Computed values

Q: What does PBEsol give for Cd4Cu2S5O (C2/m) (at 10 GPa)?
A: The longest distance from S to its first shell of neighbours is 2.242 Å and the change in volume is -9.854 %.

Q: What does HSE06+D3 give for C7H7NO2S4 (P2_1/c) (P = 3 GPa)?
A: The longest distance from S to its first shell of neighbours is 1.741 Å and the change in volume is -13.46 %.